First-principles data

compound, symmetry, system, theory, remark, result
Sc3Al2N5, I4/mmm, "(110) surface, 8.7 Å film", PBEsol, -, mean distance to the closest neighbouring atom 2.068 angstrom; separation of the film's two opposite outermost atomic planes 6.574 angstrom; minimum nearest-neighbour distance 1.981 angstrom
SnZrGe₂Si₂N₈, Pm, "Al replacing Ge (site 1 of 2), 1 in every 6 substituted", SevenNet-l3i5 (machine-learned potential), -, substitutional energy -1.67 eV
Na₂PtH₆, Fm3̄m, "(110)-oriented surface, 10.2 Å thick film", TPSS, doubtful: it includes the strain energy of another functional's geometry, surface energy γ 0.24 J/m2
KBiPb, Imma, -, r2SCAN, -, volume 35.9 Å3/atom
rock-salt barium monoselenide, -, "(110)-oriented surface, 11.6 Å thick film", SCAN, doubtful: it includes the strain energy of another functional's geometry, surface energy γ 0.70 J/m2
HfZr₃Si₄S₄, I4mm, "neutral Si vacancy defect, 24-site supercell", r2SCAN+rVV10, -, calculated E_gap (HOMO-LUMO) 0.000 eV
La₂PbS₄, I4̄2d, "Au replacing Pb, 1 in every 4 substituted", PBE, -, unit-cell edge length a 8.840 angstrom; c-axis lattice parameter 8.867 angstrom; average distance from the dopant site to its 8 nearest neighbors 3.063 angstrom; relative change in volume per atom 1.085 %
NiIrSi₂, Pmn2₁, -, PBEsol, -, volume 13.2 Å3/atom
trisodium antimonate, P4̄3n, "Sn replacing Sb, 1 in every 4 substituted", PET-OMat-S (machine-learned potential), -, substitutional energy 1.94 eV
NaLiNb₂O₆, R3, "neutral Li self-interstitial, 40-site supercell", PBEsol, -, maximum host-atom displacement Δr_max 0.421 angstrom
Al₅Sb₄Bi, I4̄m2, "Sn replacing Bi, 1 in every 5 substituted", PET-OMat-S (machine-learned potential), -, substitutional energy 0.26 eV
cubic indium(III) nitride, -, "(110)-oriented surface, 5.3 Å thick film", PBE+D4, -, ionization potential 5.15 eV